Calculated properties

Formula  System  Functional  Remark  Thermodynamic energy threshold E_thr at 0 K [eV]
the gas-phase dissociative ionization e⁻ + BMe2(CH2SiMe3) → BMe(CH2SiMe3) + CH3⁺ + 2 e⁻  -  CCSD(T)//ωB97X-D3(BJ)  not checked against measurements  14.20
gas-phase dissociative electron attachment e⁻ + La(NH2)(NMe2)2 → La(NMe2)2 + NH2⁻  -  B2GP-PLYP-D3(BJ)//ωB97X-D3(BJ)  not checked against measurements  3.28
gas-phase dissociative electron attachment e⁻ + Ti(NEt2)4 → Ti(NEt2)3 + NEt2⁻  -  B2GP-PLYP-D3(BJ)//ωB97X-D3(BJ)  not checked against measurements  2.92
dissociative electron ionisation of an isolated NbF2Cl3 molecule into NbF2Cl2⁺, atomic chlorine and 2 outgoing electrons  -  CCSD(T)//ωB97X-D3(BJ)  not checked against measurements; some of this molecule's thresholds have a large triples correction  11.26
gas-phase dissociative ionization e⁻ + HfCl(NMe2)3 → HfCl(NMe2)2 + NMe2⁺ (rearranged) + 2 e⁻  -  ωB97M-V//ωB97X-D3(BJ)  not checked against measurements  9.98
gas-phase dissociative ionization e⁻ + Cr(C2Me2)(CO)4 → Cr(C2Me2)(CO)3 + CO⁺ + 2 e⁻  C2Me2: 2-butyne  r2SCAN-D4//ωB97X-D3(BJ)  not checked against measurements; a ground state's spin is unsure  15.82
gas-phase dissociative ionization e⁻ + Nb(NtBu)F → Nb(NtBu) + F⁺ + 2 e⁻  -  CCSD(T)//ωB97X-D3(BJ)  not checked against measurements; some of this molecule's thresholds have a large triples correction  23.34
gas-phase dissociative ionization e⁻ + Nb(O)H(OiPr)2 → NbH(OiPr)2⁺ + O + 2 e⁻  -  B2GP-PLYP-D3(BJ)//ωB97X-D3(BJ)  not checked against measurements  14.05